Computed values

compound & system & method & remark & 0/-1 trap level above the valence band edge of amorphous Si$_3$N$_4$ [eV] & -1/-2 trap level above the valence band edge of amorphous Si$_3$N$_4$ [eV] \\
\hline
N vacancy near the interface, SiO$_2$ on Si$_3$N$_4$ & distance to interface 1 = 4.6 Å, in a-Si$_3$N$_4$, Si coordination number 3 & TASK & one site in one model; the same calculation in HSE06 missed its lab check & 3.17 & 3.06 \\